First-principles data

Formula; Space group; Case; Theory; Lower He vibrational frequency ħω normal to the jump path in a rigid host lattice [meV]; Higher vibrational energy ħω of He perpendicular to the migration path (host atoms fixed) [meV]
Ti2N; P42/mnm; He migration by the interstitial mechanism, at the highest saddle for diffusion along [001], He next to 4 Ti and 1 N; r2SCAN; 44; 71
titanium silicide (Ti5Si3); P63/mcm; migration of the helium interstitial, at the highest saddle for diffusion in three dimensions, He next to 1 Ti and 2 Si; r2SCAN; 97; 109